Computed values

r2SCAN run on Ti4C3Bi (#166) finished: D_calc = 6.92 g/cm3, energy relative to competing phases = 67 meV/atom, E_coh = 6.25 eV atom⁻¹, Fermi-level density of states = 0.48 per eV per atom